Calculated properties

| Formula | Symmetry | System | Functional | Elastic strain energy [meV atom⁻¹] | Mean biaxial stress (tension positive) [GPa] |
|---|---|---|---|---|---|
| HfZr$_2$Ni$_3$Al$_3$ | Amm2, no. 38 | +2.25% equibiaxial strain in (001) | MACE-MPA-0 (machine-learned potential) | 9.876 | 4.239 |
| CdZnSSe | R3m, no. 160 | +0.5% equibiaxial strain in (0001) | PET-OMat-S (machine-learned potential) | 0.387 | 0.480 |